Simulation summary

Ge4SbTe5 (No. 71) by r2SCAN+rVV10 -> optical dielectric constant (real part, 633 nm) -34, ε2 at 633 nm 33